Simulation summary

[HSE06 on r2SCAN+rVV10 geometries] polar Pca2₁ Hf0.5Zr0.5O2 with cation-site fractions of 6.25% Ge and 6.25% Ce, zero external stress, single Hf14Zr14Ge2Ce2O64 SQS cell, concerted ferroelectric switching via tetragonal geometry (remark: not checked against measurements; the path passes a structure below both polar states; probably an upper bound): ferroelectric switching energy barrier = 7.5 meV per formula unit